Calculated properties

Crystal	Space group	Functional	Remark	Result
AgBSe2	C2/m	r2SCAN and r2SCAN+rVV10	-	total (electronic + ionic) dielectric constant 10.7
hexagonal Hf5GaSb3	P63/mcm	r2SCAN	-	rms displacement of Hf along c at 298 K 0.067 Å; u_rms of Hf perpendicular to c at 298 K 0.071 Å; rms displacement of Ga along c at 298 K 0.077 Å; u_rms of Ga perpendicular to c at 298 K 0.068 Å; rms displacement of Sb along c at 298 K 0.071 Å; u_rms of Sb perpendicular to c at 298 K 0.068 Å
triclinic Ge3(PO4)F3	P1	r2SCAN	signs depend on the cell's orientation	e21 0.17 C/m²; e22 -0.26 C/m²; e23 0.19 C/m²; e24 0.11 C/m²; e25 0.19 C/m²; e26 -0.35 C/m²
orthorhombic lanthanum lutetium oxide	Pnma	r2SCAN	-	√⟨u²⟩ per Cartesian component for La at 0 K 0.034 Å; √⟨u²⟩ per Cartesian component for Lu at 0 K 0.029 Å; √⟨u²⟩ per Cartesian component for O at 0 K 0.060 Å